First-principles data

crystal & space group & case & theory & result \\
\hline
cubic Mo-Zn compound MoZn$_{3}$ & Pm-3m & - & DFT (PBEsol) & N(E) within ~0.4 eV of E$_{F}$ 0.314 states/eV per atom \\
orthorhombic ScCuHfS$_{4}$ (scandium copper hafnium sulfide) & Imma & As$_{\mathrm{S}}$ defect (next to 1 Cu, 1 Hf and 2 Sc), 1-in-16 replacement & r²SCAN+D3(BJ) & calculated HOMO-LUMO energy gap ΔE$_{HL}$ 0.000 eV \\
(001)-oriented orthorhombic ordered Sc$_{0.6}$Ga$_{0.4}$N surface & Immm & film thickness 7.7 Å & DFT (PBEsol) & specific surface energy 2.7 J/m^2 \\
Ir2Rh & P-3m1 & (10-10) surface, 9.3 Å film & r²SCAN+SOC & N(E) within ~0.2 eV of E$_{F}$ 1.207 states/eV per atom \\